Calculated properties

[PBEsol] L10 FeNi in P4/mmm, +2% biaxial strain in the (001) plane: lattice parameter a = 2.523 angstrom, length of lattice vector c = 3.455 angstrom, ρ = 8.649 g/cc, mean nearest-neighbour (NN) spacing = 2.483 angstrom, min. Fe–1NN distance = 2.483 angstrom, longest Fe–X distance (X = first-shell neighbor) = 2.523 angstrom; vs experimental value: unstrained FeNi (tetrataenite, P4/mmm): a = 2.533, c = 3.582 Å (X-ray diffraction), density 8.28 g/cm³
[PBEsol] rhombohedral BaFe2HfO6 in R32: lattice parameter a = 5.415 angstrom, length of lattice vector c = 13.12 angstrom, ρ = 7.823 g/cc, mean nearest-neighbour (NN) spacing = 2.003 angstrom
[PBE] cubic AgBr4Cu3 in P-43m: lattice parameter a = 5.886 angstrom, ρ = 5.033 g/cc, mean nearest-neighbour (NN) spacing = 2.527 angstrom, min. Ag–1NN distance = 2.705 angstrom, longest Ag–X distance (X = first-shell neighbor) = 2.705 angstrom
[PBEsol] FeSe in P63/mmc: lattice parameter a = 3.733 angstrom, length of lattice vector c = 4.908 angstrom, ρ = 7.560 g/cc, mean nearest-neighbour (NN) spacing = 2.467 angstrom; vs experimental value: a = 3.61, c = 5.87 Å (NiAs type, composition may deviate from nominal), density 6.7 g/cm³ (hexagonal, 298 K)